Calculated properties

* monoclinic CsO₈P₂Ta (space group C2/m, monoclinic): r²SCAN+rVV10 energy of formation -2.76 eV/atom
* NbW4S10 (space group Cm), sheet, 1 layer: rev-vdW-DF2 (remark: doubtful: it includes the strain energy of another functional's geometry) energy of formation -0.98 eV/atom
* cubic BRu₆Ti₂ (space group Fm3̄m, cubic): SOGGA energy of formation -0.29 eV/atom
* tetragonal GaGe₂MgSr (space group I4̄m2, tetragonal): r2SCAN (remark: doubtful: it includes the strain energy of another functional's geometry) energy of formation -0.44 eV/atom
* tetragonal CoIn₂Sc₃ (space group P4/mmm, tetragonal): LDA (remark: doubtful: it includes the strain energy of another functional's geometry) energy of formation -0.47 eV/atom
* TiRhPtZn (space group I-4m2): PBEsol energy of formation -0.82 eV/atom
* hexagonal iron(II,III) sulfide (space group P6₃/m, hexagonal): SCAN+rVV10 (remark: doubtful: it includes the strain energy of another functional's geometry) energy of formation -0.40 eV/atom
* Zr2TiPtS8 (space group P2/m): r²SCAN+rVV10 energy of formation -1.39 eV/atom
* hexagonal Ag₃Al₂Sr (space group P6/mmm, hexagonal): PET-OMAD-S (machine-learned potential) energy of formation -0.26 eV/atom
* rhombohedral CuK₄RbSb₂ (space group R3̄m, rhombohedral): LDA (remark: doubtful: it includes the strain energy of another functional's geometry) energy of formation -0.41 eV/atom
* cubic Co₆NiTi (space group Fm3̄m, cubic): LDA (remark: doubtful: it includes the strain energy of another functional's geometry) energy of formation -0.07 eV/atom
* monoclinic AgCaLaSe₃ (space group P2₁/m, monoclinic): MACE-MPA-0 (machine-learned potential) energy of formation -1.51 eV/atom
* monoclinic Se₅TeV₃ (space group Cm, monoclinic): LDA (remark: doubtful: it includes the strain energy of another functional's geometry) energy of formation -0.68 eV/atom
* orthorhombic Ag₃AuC₈K₄ (space group Fmmm, orthorhombic): HSE06 energy of formation 0.32 eV/atom
* monoclinic O₁₂ScY₇ (space group Pm, monoclinic): MACE-MPA-0 (machine-learned potential) energy of formation -3.56 eV/atom
* monoclinic C₆Nb₃Ta₂Ti₃ (space group Pm, monoclinic): HSE06 energy of formation -0.80 eV/atom
* monoclinic Ag₂Ba₄O (space group P2₁/m, monoclinic): r2SCAN energy of formation -0.91 eV/atom
* BiSb3SeTe5 (space group Cm), sheet, 1 layer: r²SCAN+D3(BJ) energy of formation -0.12 eV/atom
* monoclinic Ag₂La₃SrZn₂ (space group Cm, monoclinic): PBEsol energy of formation -0.21 eV/atom
* InAl3Sb4 (space group R3m): PBEsol energy of formation -0.09 eV/atom
* monoclinic Ag₃Al₃Co₂ (space group Cm, monoclinic): PBEsol energy of formation -0.09 eV/atom
* hexagonal GeRu₃ (space group P6₃/mmc, hexagonal): r2SCAN energy of formation 0.14 eV/atom
* LaRhAsF (space group P4/nmm): r²SCAN+SOC energy of formation -2.24 eV/atom
* tetragonal GeMgP₄SiZn (space group I4̄, tetragonal): PET-OMat-S (machine-learned potential) energy of formation -0.31 eV/atom
* Li2H6PtO6 (space group P-3): MACE-MPA-0+D3(BJ) (machine-learned potential) energy of formation -1.33 eV/atom
* Sc3P (space group Pnma): SCAN+rVV10 (remark: doubtful: it includes the strain energy of another functional's geometry) energy of formation -0.91 eV/atom
* monoclinic I₆InRu (space group C2, monoclinic): BEEF-vdW (remark: doubtful: it includes the strain energy of another functional's geometry) energy of formation -0.48 eV/atom
* rhombohedral AuBa₂IO₂ (space group R3̄m, rhombohedral): rev-vdW-DF2 (remark: doubtful: it includes the strain energy of another functional's geometry) energy of formation -2.11 eV/atom
* tetragonal BaCoMnP₂ (space group I4̄m2, tetragonal): HSE06 (remark: doubtful: it includes the strain energy of another functional's geometry) energy of formation -0.40 eV/atom
* cubic CuNiTe (space group F4̄3m, cubic): OFR2 (remark: doubtful: it includes the strain energy of another functional's geometry) energy of formation -0.08 eV/atom
* monoclinic Au₅Pd₇ (space group C2/m, monoclinic): MACE-MPA-0 (machine-learned potential) energy of formation -0.05 eV/atom
* Zr4BTe4 (space group C2/m): r2SCAN (remark: doubtful: it includes the strain energy of another functional's geometry) energy of formation -1.04 eV/atom